Computed values

| Crystal | Symmetry | Case | Functional | Remark | Result |
|---|---|---|---|---|---|
| alpha-Al2O3 | - | O_i–O_i center | DFT-HSE06 | O_i–O_i(-4) may not be converged | binding energy (positive if they attract) (Fermi level at the conduction band's bottom) 0.08 eV |
| Y4SnTe3 | I4/mmm | (100) surface, ending in Y4SnTe3 over Y4SnTe3 | r²SCAN+rVV10 | - | outer atoms move out from slab middle (Te) 0.20 Å; outer atoms move out from slab middle (Sn) 0.20 Å |
| WRu3 | #221 | (111) surface, outermost layer WRu3, subsurface WRu3 | DFT-r2SCAN | - | tensile surface stress averaged over directions 2.0 N/m |
| Sr3Ta6Si4O26 | #189 | point defect La_Sr, Δμ at the growth limit of lowest defect ΔHf | r²SCAN with HSE06 band edges | further charges may be stable | formation energy with Fermi level at valence band top (charge +1) -3.92 eV |
| Zn2TiO4 | Imma | (001) surface, ending in Zn over 2 O, from the bulk band edges | DFT-HSE06 | - | ionization energy 6.79 eV |
| Sr2ZrO4 | #55 | (111) surface, outermost layer 2 O, subsurface SrO, from the bulk band edges | DFT-HSE06 | - | electron affinity 0.16 eV |
| Gd3NpO4Br4 | Amm2 | - | r²SCAN+rVV10 | - | net moment 0.00 μB/atom |
| Mg4CdS5 | I-4m2 | Mg on Cd's site | r²SCAN with HSE06 band edges | - | transition level above valence band (+1/0) 0.04 eV; transition level below conduction band (+1/0) 3.70 eV |